crystal & case & theory & remark & result \\
\hline
glassy AlN & reaction Al-N + H2S → Al-SH + H-N of one molecule with one Al-N bond, at one 1.87 Å bond picked as typical, with the attacked Al bonded to 4 N, and the leaving N to 3 Al at angles of 110° and 114° to the bond & r2SCAN+rVV10 & a learned potential made the glass; other bonds change too; the molecule falls apart with no barrier; the attacked bond doesn't fully break & zero-point correction to the reaction energy (from the free gas and the empty glass) 0.20 eV \\
fluorine-passivated α-Al$_2$O$_3$(0001) with 15.3 fluorine atoms per nm² & ligand transfer F* + Al(CH3)3 → CH3* + AlF(CH3)2, which hands CH3 to a top Al atom (originally bonded to 3 O and 3 F; already with 2 CH3 in place of as many F), 1.37 nm² cell & r2SCAN+rVV10 & a surface atom is also pulled from its site; other bonds change too & zero-point correction to the reaction energy (from the separated reactants to the separated products) -0.01 eV \\
Si$_{0.5}$Ge$_{0.5}$(100)-2×1 with one Cl saturating the dangling bond of each dimer atom & etch step (*Ge)2(*GeCl)SiCl + Cl2(g) → (*Ge)(*GeCl)SiCl2 + *GeCl (Cl2 breaking the Si-Ge back bond), at the Si that starts bonded to Cl at 2.04, Ge at 2.38, Ge at 2.39 and Ge at 2.46 Å, whose 2.39 Å bond breaks, 1.22 nm² cell & r2SCAN+rVV10 & one random arrangement of the alloy & zero-point correction to the reaction energy (from the separated reactants to the product) 0.04 eV \\
otherwise H-covered Ge(001)-2×1 & reaction SnCl3* + H* → SnCl2* + HCl(g) (elimination from an adsorbed fragment; the group's Cl leaves with the other site's H) at the two atoms of one dimer (Ge-SnCl3 and Ge-H), 2.56 nm² cell & r2SCAN+rVV10 & the path's product lies well above the lowest; the surface rearranged as it relaxed & zero-point correction to the reaction energy (to the separated products) -0.06 eV \\
F-Si(110) surface with each top Si atom singly terminated & etch step (*Si)(*SiF)SiF2 + F2(g) → (*SiF)SiF3 + *SiF (F2 breaking the Si-Si back bond; once the site has reacted with 1 F2), 1.25 nm² cell & r2SCAN+rVV10 & - & zero-point correction to the reaction energy (from the separated reactants to the product) 0.07 eV \\
silicon-rich hydrogenated amorphous silicon nitride (SiN:H) with 13% H (modelled as Si52N56H16) & reaction Si-H + NH3 → Si-NH2 + H2 of one molecule with one Si-H bond, at one 1.48 Å bond picked for a low transition state, with the attacked Si bonded to 1 H and 3 N, and the leaving H to 1 Si & r2SCAN+rVV10 & the glass is a bond-switching model & zero-point correction to the reaction energy (from the free gas and the empty glass, with the by-product removed to the gas) -0.18 eV \\
LiF(100) facet & ligand transfer F* + SiH4 → H* + SiH3F, which hands H to a top Li atom (originally bonded to 5 F), 1.18 nm² cell & r2SCAN+rVV10 & the product has a lower form & zero-point correction to the reaction energy (from the separated reactants to the separated products) 0.03 eV \\
glassy LaAlO$_3$ & reaction Al-O + HF → Al-F + H-O of one molecule with one Al-O bond, at one 1.79 Å bond picked as typical, with the attacked Al bonded to 4 O, and the leaving O to 2 Al and 1 La at angles of 93° and 126° to the bond & r2SCAN+rVV10 & a learned potential made the glass; other bonds change too; the molecule falls apart with no barrier; the attacked bond doesn't fully break; includes a lasting rearrangement of the glass & zero-point correction to the reaction energy (from the free gas and the empty glass) 0.09 eV \\